gaseous BMeF⁺ (singlet, cation of: fluoro(methyl)boron) was studied in ωB97X-D3(BJ), where its energy of zero-point vibrations equals 1.141 eV, its lowest harmonic frequency equals 327 cm-1 and its highest harmonic vibrational frequency equals 3122 cm-1.
Within B2GP-PLYP-D3(BJ)//ωB97X-D3(BJ), the gas-phase dissociative ionization e⁻ + GeMe2(NH2)2 → GeMe(NH2)2 + CH3⁺ + 2 e⁻ (remark: not checked against measurements) is found to have a reaction threshold energy from thermochemistry at 0 K of 13.06 eV.
O_i defect in amorphous In-Ga oxide, cation ratio In:Ga = 1:2 (charge 0, as a peroxide ion, with O bonded to Ga at 1.97 Å, Ga at 1.99 Å, and O bonded to Ga at 2.13 Å, In at 2.23 Å) was studied in r2SCAN (remark: a learned potential made the glass), where its interatomic distance in the O–O bond equals 1.470 Å, its highest harmonic wavenumber of the defect with the host atoms frozen equals 901 cm-1 and its Bader charge averaged over those O atoms equals -0.72 e.
Within r2SCAN+rVV10, MoO2Cl2 adsorbed on a full inhibitor layer of 3-hexyne (bound by hexyne → C6H9* + ½ H2; 3.3 per nm²) on bare Mo(110) (1.54 nm² cell) (remark: the adsorbed precursor is ionized, so this holds only at about one per cell) is found to have a shortest oxygen–hydrogen distance, from the molecule to an inhibitor of 2.40 Å, a precursor Mo height above the top non-hydrogen atom of the undisturbed layer of 2.0 Å and a sum of the Bader net atomic charges over the adsorbed molecule of -0.43 e.
Within HSE06 on r2SCAN geometries, an O atom (bonded to 3 In and 1 Zn at 1.97 to 2.21 Å) in InGaZnO$_{4}$ in the amorphous state (defect-free, quenched sample 3) (remark: such values missed their lab check; a learned potential made the glass) is found to have a C_Q(¹⁷O) of 3.29 MHz.
The reaction MoCl5 → MoCl4* + Cl* at a full inhibitor layer of 1,2,4-triazole (bound by triazole → C2H2N3* + ½ H2; 5.6 per nm²) on bare TiN(100) (1.78 nm² cell, gas at 10 Pa) was studied in transition-state theory on r2SCAN+rVV10 (remark: not checked against measurements; its electronic state is in doubt; with estimated vibrations), where its Arrhenius activation energy E$_{a}$ with the adsorbed state as initial state, T = 400 °C equals 1.72 eV, its log10 of the prefactor of the reaction from the adsorbed state in s⁻¹ at 400 °C equals 13.2, its log k (base 10, k in s⁻¹) for the surface reaction from the adsorbed state at 400 °C equals 0.3, its base-10 logarithm of the reverse rate coefficient in s⁻¹ at 400 °C equals -0.4 and its log10 of forward reaction events per site per second at 400 °C, disregarding the reverse reaction equals -5.7.
Os$_{4}$Al$_{13}$ in #12 (r2SCAN structure, axes b < c < a) was studied in r2SCAN + Boltzmann transport with a constant mean free path (remark: this method missed its lab check; so anisotropic that a polycrystal's value can lie far from the mean), where its Hall carrier density at 295 K from the absolute value of the average Hall coefficient equals 0.721 ×10²² cm⁻³ and its carrier Hall mobility normalised to a mean free path of 1 nm at 295 K equals 3.48 cm²/Vs.
Within r2SCAN, the $\mathrm{Si_{Al}}$ defect in theta-CuAl$_{2}$ in #140 (remark: not checked against measurements) is found to have a trace of the relaxation volume tensor of -1.7 Å³, a slope of the defect formation energy versus biaxial strain in the (001) plane (tensile positive) of 50 meV/% and a strain derivative of the defect formation energy under uniaxial tension along [100] of 16 meV/%.
The reaction Si-O + NH3 → Si-NH2 + H-O of one molecule with one Si-O bond in amorphous Si$_{28}$B$_{6}$P$_{4}$O$_{75}$ (BPSG, 3 B : 2 P : 14 Si) (at one 1.61 Å bond picked as typical, with the attacked Si bonded to 4 O, and the leaving O to 2 Si at an angle of 139° to the bond) was studied in r2SCAN+rVV10 (remark: barely checked against measurements; the glass is a bond-switching model; probably about 0.2 eV too low, to judge by coupled cluster on molecules; a higher saddle may lie on the way), where its energy of the transition state with respect to the separated reactants (free molecule and glass) equals 1.54 eV and its activation energy relative to the molecule's lowest-energy state next to the bond equals 2.04 eV.
Within r2SCAN-D4//ωB97X-D3(BJ), the gas-phase dissociative electron attachment e⁻ + Ru(EtCp)(CO) → Ru(CO)⁻ + EtCp (remark: not checked against measurements) is found to have a reaction threshold energy from thermochemistry at 0 K of 2.31 eV.
L12 TaRh$_{3}$ in #221 (averaged over orientations, single crystal with fully diffuse surfaces) was studied in PBEsol + a Boltzmann size-effect model (remark: not checked against measurements; its bulk resistivity comes from a calculation that missed its lab check), where its thin-film resistivity at 295 K and 5 nm thickness equals 17.3 micro-ohm cm, its thin-film resistivity at 295 K and 10 nm thickness equals 12.9 micro-ohm cm, its thin-film resistivity at 295 K and 20 nm thickness equals 10.4 micro-ohm cm and its thin-film resistivity at 295 K and 50 nm thickness equals 8.87 micro-ohm cm.
MgAg$_{2}$Cd in #225 (r2SCAN structure) was studied in PBEsol + Boltzmann transport with a constant mean free path (remark: the same calculation in r2SCAN missed its lab check), where its Hall carrier density at 295 K from the absolute value of the average Hall coefficient equals 10.7 ×10²² cm⁻³ and its carrier Hall mobility normalised to a mean free path of 1 nm at 295 K equals 0.622 cm²/Vs.
Within harmonic transition-state theory on rev-vdW-DF2, CH$_{2}$CHCHCH$_{2}$* → CH$_{2}$CHCHCH* + H* on the Si-terminated C54-TiSi$_{2}$(111) surface (remark: this method missed its lab check on barriers) is found to have a log10 k$_{f}$(200 °C) in s⁻¹ of 3.6, a log10 k$_{f}$(300 °C) in s⁻¹ of 5.2, a log10 k$_{f}$(400 °C) in s⁻¹ of 6.3 and a log10 of the reactive sticking coefficient at 300 °C of -2.5.
Within B2GP-PLYP-D3(BJ)//ωB97X-D3(BJ), gaseous borazine is found to have a first vertical ionization energy of 10.29 eV and an IP_ad of 9.92 eV.
the Zr adatom on the Al-terminated (0001) surface of P6/mmm Zr$_{4}$Al$_{3}$ (ideal cut, lowest-energy termination) was studied in RPBE (remark: not checked against measurements; may include the magnetism of the slab's underside; uses lower magnetic states in which it wasn't relaxed), where its effective formation energy (stoichiometric bulk reference, 300 °C) equals 0.63 eV.
Within scalar-relativistic LDA, a pair of neutral Ar and Kr atoms in vacuum (lowest electronic state found, classical scattering by the repulsive part of the potential, by centre-of-mass energy) (remark: the same calculation in r2SCAN missed its lab check on noble gases' repulsion below 80 eV) is found to have a momentum transfer cross-section σ$_{mt}$ at a collision energy of 100 eV of 4.35 Å², a momentum transfer cross-section σ$_{mt}$ at a collision energy of 300 eV of 2.47 Å², a momentum transfer cross-section σ$_{mt}$ at a collision energy of 1000 eV of 1.17 Å² and a momentum transfer cross-section σ$_{mt}$ at a collision energy of 3000 eV of 0.559 Å².